Computed values

crystal & space group & functional & G-modulus [GPa] & modulus of elasticity [GPa] \\
\hline
Y3Pa4C10 & I4/mmm & DFT (r2SCAN) & 73 & 190 \\